| compound | system | theory | remark | stable charge state at the VBM of 4H-SiC [e] | stable defect charge in the n-type limit (EF = E_CBM) of 4H-SiC [e] |
|---|---|---|---|---|---|
| a C dangling bond (backed by three C, a C on a Si site of the top layer) with added S near the interface of SiO2 on the polar faces of 4H-SiC (model 4) | 1.1 Å into the 4H-SiC from interface 1, the Si face, (0001), of 4H-SiC against SiO2 | TASK | one site in one model; shallow levels aren't counted; a lower structure may be missing; its depth differs with its charge | 0.00 | -1 |